Task: estimate the r2SCAN+U+rVV10 result for K3PbMn2Cl9 (space group P-3m1).
Answer: average Bader volume of K 23.5 Å3, average Bader volume of Pb 23.4 Å3, average Bader volume of Mn 10.9 Å3 and average Bader volume of Cl 32.7 Å3

Task: estimate the r2SCAN+rVV10 result for Ca3MgSe4 (space group P4/mmm).
Answer: first-order pressure coefficient of the electronic gap -45.9 meV/GPa, calculated volume deformation potential of the band gap aV 2.57 eV, calculated derivative of the smallest direct gap with respect to ln V 2.57 eV and bulk modulus under hydrostatic loading 56.1 GPa

Task: estimate the r2SCAN+U result for monoclinic UMo5O16.
Answer: C46 0.4 GPa

Q: What does r2SCAN give for Y2RhPt3Al4 (space group P-4m2) (remark: metallic, and in good metals electrons carry most of the heat)?
A: The B/G ratio is 4.57, the longitudinal acoustic velocity is 4.49 km/s, the speed of sound (transverse waves) is 1.85 km/s, the average elastic wave velocity vm is 2.09 km/s, the Debye characteristic temperature is 237 K and the minimum phonon thermal conductivity is 0.66 W/mK.

Q: What does r2SCAN give for ThPd6Pb (space group P4/mmm)?
A: The reflectivity for light of wavelength 450 nm is 52 %, the reflectivity for light of wavelength 550 nm is 56 %, the reflectivity for light of wavelength 633 nm is 53 % and the reflectivity for light of wavelength 650 nm is 53 %.

Task: estimate the r2SCAN result for MoFe4Ru (space group F-43m).
Answer: reflectivity for light of wavelength 450 nm 60 %, reflectivity for light of wavelength 550 nm 61 %, reflectivity for light of wavelength 633 nm 65 % and reflectivity for light of wavelength 650 nm 65 %

Q: What does r2SCAN give for KTl2ReF8 (space group P2/m)?
A: The net magnetization is 0.00 μB per atom.

Q: What does r2SCAN give for Ir5PdAl6 (space group Cmmm)?
A: The Ir-5d N(EF) per eV per Ir atom is 0.36, the Pd-4d N(EF) per eV per Pd atom is 0.39 and the Al-3p N(EF) per eV per Al atom is 0.14.

Task: estimate the r2SCAN with spin–orbit coupling result for C4H12F10N2Th2 (space group P21/c).
Answer: energy separation of the spin-split valence bands 0.00 meV, VB spin-splitting coefficient α 0.00 eV Å, conduction-band spin splitting 0.00 meV and spin-splitting coefficient αCB 0.00 eV Å

Task: estimate the r2SCAN+rVV10 shifted to the HSE06 gap result for C5H6N4O3 (space group P21/c).
Answer: threshold energy for direct absorption of 1 per micrometer 3.14 eV, calculated blueshift of the absorption onset from the bandgap 0.11 eV, threshold energy for direct absorption of 10 per micrometer 4.28 eV, absorption coefficient at 589 nm from direct transitions 0.00 per μm and ideal PCE at 0.5 μm absorber thickness (direct transitions only) 2.6 %

Q: What does r2SCAN give for HfTi2TaN4 (space group P2/m) (remark: metallic, and in good metals electrons carry most of the heat)?
A: The B/G ratio is 1.68, the longitudinal acoustic velocity is 7.18 km/s, the speed of sound (transverse waves) is 4.13 km/s, the average elastic wave velocity vm is 4.59 km/s, the Debye characteristic temperature is 627 K and the minimum phonon thermal conductivity is 1.8 W/mK.

Q: What does r2SCAN give for CoV2S4 (space group C2/m)?
A: The resistivity × MFP, worst axis is 672 ×10⁻¹⁶ Ω m² and the spin polarization of the current is 100 %.

Q: What does r2SCAN+U give for FeVO4 (space group I-4)?
A: The calculated band gap is 2.90 eV.
Experiment gives FeVO4 (P-1) an optical gap of 2.1 eV.

Task: estimate the r2SCAN result for LaNi2GeP (space group I4mm).
Answer: real part of the dielectric function at 633 nm 1.2 and optical dielectric constant (imaginary part, 633 nm) 15

Q: What does r2SCAN with spin–orbit coupling give for alpha-CsB5O8?
A: The energy separation of the spin-split valence bands is 0.00 meV, the VB spin-splitting coefficient α is 0.00 eV Å, the conduction-band spin splitting is 0.00 meV and the spin-splitting coefficient αCB is 0.00 eV Å.

Task: estimate the r2SCAN result for Sc2Rh5BeB2 (space group P4/mbm).
Answer: C11 336 GPa, C12 160 GPa, C13 136 GPa, C33 339 GPa, C44 87.5 GPa and C66 127 GPa